At the r2SCAN level, Zr4CN in #109 shows a signed spin polarisation of the current (majority +, minority −) of 0.00 %, a minimum plasma frequency over all directions of 3.23 eV, a max. eigenvalue of the ωp tensor of 3.48 eV, a product of bulk resistivity and electron mean free path of 16.5 10⁻¹⁶ Ω m², a resistivity × electron MFP, best axis of 14.8 10⁻¹⁶ Ω m² and a ρ0λ along the worst transport axis of 17.5 10⁻¹⁶ Ω m². According to r2SCAN, Mg4Pt2Cd in #166 has a signed spin polarisation of the current (majority +, minority −) of 0.00 %, a minimum plasma frequency over all directions of 3.91 eV, a max. eigenvalue of the ωp tensor of 5.88 eV, a product of bulk resistivity and electron mean free path of 14.4 10⁻¹⁶ Ω m², a resistivity × electron MFP, best axis of 12.4 10⁻¹⁶ Ω m² and a ρ0λ along the worst transport axis of 21.4 10⁻¹⁶ Ω m². At the r2SCAN level, Zr5Ge4 in #92 shows a signed spin polarisation of the current (majority +, minority −) of 0.00 %, a minimum plasma frequency over all directions of 1.51 eV, a max. eigenvalue of the ωp tensor of 2.21 eV, a product of bulk resistivity and electron mean free path of 30.1 10⁻¹⁶ Ω m², a resistivity × electron MFP, best axis of 25.5 10⁻¹⁶ Ω m² and a ρ0λ along the worst transport axis of 47.1 10⁻¹⁶ Ω m². At the r2SCAN level, KOsSi in #129 shows a signed spin polarisation of the current (majority +, minority −) of 0.00 %, a minimum plasma frequency over all directions of 0.71 eV, a max. eigenvalue of the ωp tensor of 3.76 eV, a product of bulk resistivity and electron mean free path of 22.2 10⁻¹⁶ Ω m², a resistivity × electron MFP, best axis of 15.1 10⁻¹⁶ Ω m² and a ρ0λ along the worst transport axis of 329.0 10⁻¹⁶ Ω m². At the r2SCAN+rVV10 level, MgPdZn2 in #139 shows a signed spin polarisation of the current (majority +, minority −) of 0.00 %, a r.m.s. velocity on the Fermi surface of 11.50 10⁵ m/s, a minimum plasma frequency over all directions of 5.22 eV, a product of bulk resistivity and electron mean free path of 12.2 10⁻¹⁶ Ω m², a resistivity × electron MFP, best axis of 10.6 10⁻¹⁶ Ω m² and a ρ0λ along the worst transport axis of 17.4 10⁻¹⁶ Ω m². At the r2SCAN level, Ti3Ru4Si in #166 shows a signed spin polarisation of the current (majority +, minority −) of 0.00 %, a minimum plasma frequency over all directions of 0.59 eV, a max. eigenvalue of the ωp tensor of 0.63 eV, a product of bulk resistivity and electron mean free path of 299.6 10⁻¹⁶ Ω m², a resistivity × electron MFP, best axis of 286.2 10⁻¹⁶ Ω m² and a ρ0λ along the worst transport axis of 330.8 10⁻¹⁶ Ω m². At the r2SCAN level, NbTe3 in #63 shows a signed spin polarisation of the current (majority +, minority −) of 0.00 %, a minimum plasma frequency over all directions of 1.66 eV, a max. eigenvalue of the ωp tensor of 4.41 eV, a product of bulk resistivity and electron mean free path of 24.7 10⁻¹⁶ Ω m², a resistivity × electron MFP, best axis of 13.1 10⁻¹⁶ Ω m² and a ρ0λ along the worst transport axis of 79.1 10⁻¹⁶ Ω m². According to r2SCAN+rVV10, NaHf3S6 in #164 has a signed spin polarisation of the current (majority +, minority −) of 0.00 %, a r.m.s. velocity on the Fermi surface of 4.52 10⁵ m/s, a minimum plasma frequency over all directions of 0.22 eV, a product of bulk resistivity and electron mean free path of 33.3 10⁻¹⁶ Ω m², a resistivity × electron MFP, best axis of 22.2 10⁻¹⁶ Ω m² and a ħω_p,a of 3.24 eV. According to r2SCAN, HfReSi in #189 has a signed spin polarisation of the current (majority +, minority −) of 0.00 %, a minimum plasma frequency over all directions of 1.80 eV, a max. eigenvalue of the ωp tensor of 3.19 eV, a product of bulk resistivity and electron mean free path of 36.5 10⁻¹⁶ Ω m², a resistivity × electron MFP, best axis of 20.1 10⁻¹⁶ Ω m² and a ρ0λ along the worst transport axis of 61.3 10⁻¹⁶ Ω m². According to r2SCAN, InNb2O6 in #12 has a signed spin polarisation of the current (majority +, minority −) of 0.00 %, a minimum plasma frequency over all directions of 1.04 eV, a max. eigenvalue of the ωp tensor of 2.00 eV, a product of bulk resistivity and electron mean free path of 41.7 10⁻¹⁶ Ω m², a resistivity × electron MFP, best axis of 24.0 10⁻¹⁶ Ω m² and a ρ0λ along the worst transport axis of 90.7 10⁻¹⁶ Ω m². According to r2SCAN+rVV10, Tl5Cd2Te5 in #12 has a signed spin polarisation of the current (majority +, minority −) of 0.00 %, a r.m.s. velocity on the Fermi surface of 5.31 10⁵ m/s, a minimum plasma frequency over all directions of 2.04 eV, a product of bulk resistivity and electron mean free path of 56.9 10⁻¹⁶ Ω m², a resistivity × electron MFP, best axis of 47.1 10⁻¹⁶ Ω m² and a ρ0λ along the worst transport axis of 65.4 10⁻¹⁶ Ω m². At the r2SCAN+rVV10 level, Sn4SbTe7 in P-3m1 shows a signed spin polarisation of the current (majority +, minority −) of 0.00 %, a r.m.s. velocity on the Fermi surface of 4.27 10⁵ m/s, a minimum plasma frequency over all directions of 2.08 eV, a product of bulk resistivity and electron mean free path of 35.0 10⁻¹⁶ Ω m², a resistivity × electron MFP, best axis of 31.1 10⁻¹⁶ Ω m² and a ρ0λ along the worst transport axis of 46.8 10⁻¹⁶ Ω m². According to r2SCAN, ZrGeSi in #187 has a signed spin polarisation of the current (majority +, minority −) of 0.00 %, a minimum plasma frequency over all directions of 6.82 eV, a max. eigenvalue of the ωp tensor of 6.99 eV, a product of bulk resistivity and electron mean free path of 8.4 10⁻¹⁶ Ω m², a resistivity × electron MFP, best axis of 8.3 10⁻¹⁶ Ω m² and a ρ0λ along the worst transport axis of 8.7 10⁻¹⁶ Ω m². At the r2SCAN level, WAl4 in Cmmm shows a signed spin polarisation of the current (majority +, minority −) of 1 %, a minimum plasma frequency over all directions of 3.87 eV, a max. eigenvalue of the ωp tensor of 6.35 eV, a product of bulk resistivity and electron mean free path of 10.7 10⁻¹⁶ Ω m², a resistivity × electron MFP, best axis of 7.4 10⁻¹⁶ Ω m² and a ρ0λ along the worst transport axis of 17.4 10⁻¹⁶ Ω m². At the r2SCAN level, Laves phase Mg2Cu3Si shows a signed spin polarisation of the current (majority +, minority −) of 0.00 %, a minimum plasma frequency over all directions of 4.58 eV, a max. eigenvalue of the ωp tensor of 6.57 eV, a product of bulk resistivity and electron mean free path of 15.0 10⁻¹⁶ Ω m², a resistivity × electron MFP, best axis of 9.7 10⁻¹⁶ Ω m² and a ρ0λ along the worst transport axis of 20.6 10⁻¹⁶ Ω m². At the r2SCAN+rVV10 level, Ga3Se4 in P-43m shows a signed spin polarisation of the current (majority +, minority −) of 0.00 %, a r.m.s. velocity on the Fermi surface of 5.91 10⁵ m/s, a minimum plasma frequency over all directions of 3.58 eV, a product of bulk resistivity and electron mean free path of 23.2 10⁻¹⁶ Ω m², a resistivity × electron MFP, best axis of 23.2 10⁻¹⁶ Ω m² and a ρ0λ along the worst transport axis of 23.2 10⁻¹⁶ Ω m². At the r2SCAN level, Mg2Cu3Ge in #194 shows a signed spin polarisation of the current (majority +, minority −) of 0.00 %, a minimum plasma frequency over all directions of 4.45 eV, a max. eigenvalue of the ωp tensor of 6.50 eV, a product of bulk resistivity and electron mean free path of 15.7 10⁻¹⁶ Ω m², a resistivity × electron MFP, best axis of 10.1 10⁻¹⁶ Ω m² and a ρ0λ along the worst transport axis of 21.6 10⁻¹⁶ Ω m². At the r2SCAN level, HfZr3O in Pm-3m shows a signed spin polarisation of the current (majority +, minority −) of 0.00 %, a minimum plasma frequency over all directions of 4.63 eV, a max. eigenvalue of the ωp tensor of 4.63 eV, a product of bulk resistivity and electron mean free path of 11.2 10⁻¹⁶ Ω m², a resistivity × electron MFP, best axis of 11.2 10⁻¹⁶ Ω m² and a ρ0λ along the worst transport axis of 11.2 10⁻¹⁶ Ω m². At the r2SCAN level, Na2Ba2In in I4/mmm shows a signed spin polarisation of the current (majority +, minority −) of 0.00 %, a minimum plasma frequency over all directions of 2.63 eV, a max. eigenvalue of the ωp tensor of 3.69 eV, a product of bulk resistivity and electron mean free path of 23.8 10⁻¹⁶ Ω m², a resistivity × electron MFP, best axis of 20.0 10⁻¹⁶ Ω m² and a ρ0λ along the worst transport axis of 38.1 10⁻¹⁶ Ω m². At the r2SCAN+rVV10 level, CaIrSn in Pnma shows a signed spin polarisation of the current (majority +, minority −) of 0.00 %, a r.m.s. velocity on the Fermi surface of 5.02 10⁵ m/s, a minimum plasma frequency over all directions of 3.24 eV, a product of bulk resistivity and electron mean free path of 16.3 10⁻¹⁶ Ω m², a resistivity × electron MFP, best axis of 11.1 10⁻¹⁶ Ω m² and a ρ0λ along the worst transport axis of 24.2 10⁻¹⁶ Ω m². According to r2SCAN, HfTa2N in #129 has a signed spin polarisation of the current (majority +, minority −) of 0.00 %, a minimum plasma frequency over all directions of 3.79 eV, a max. eigenvalue of the ωp tensor of 5.19 eV, a product of bulk resistivity and electron mean free path of 11.3 10⁻¹⁶ Ω m², a resistivity × electron MFP, best axis of 10.0 10⁻¹⁶ Ω m² and a ρ0λ along the worst transport axis of 15.6 10⁻¹⁶ Ω m². According to r2SCAN, Sc5SbTe4 in #87 has a signed spin polarisation of the current (majority +, minority −) of 0.00 %, a minimum plasma frequency over all directions of 4.11 eV, a max. eigenvalue of the ωp tensor of 4.53 eV, a product of bulk resistivity and electron mean free path of 14.3 10⁻¹⁶ Ω m², a resistivity × electron MFP, best axis of 13.2 10⁻¹⁶ Ω m² and a ρ0λ along the worst transport axis of 14.9 10⁻¹⁶ Ω m². At the r2SCAN level, NaNb2O4 in #57 shows a signed spin polarisation of the current (majority +, minority −) of 85 %, a minimum plasma frequency over all directions of 0.11 eV, a max. eigenvalue of the ωp tensor of 1.32 eV, a product of bulk resistivity and electron mean free path of 117.5 10⁻¹⁶ Ω m², a resistivity × electron MFP, best axis of 77.2 10⁻¹⁶ Ω m² and a r.m.s. velocity on the Fermi surface of 2.43 10⁵ m/s. According to r2SCAN, Mg3TcN4 in Pmn21 has a signed spin polarisation of the current (majority +, minority −) of 100 %, a minimum plasma frequency over all directions of 0.31 eV, a max. eigenvalue of the ωp tensor of 0.61 eV, a product of bulk resistivity and electron mean free path of 165.4 10⁻¹⁶ Ω m², a resistivity × electron MFP, best axis of 100.0 10⁻¹⁶ Ω m² and a ρ0λ along the worst transport axis of 350.7 10⁻¹⁶ Ω m².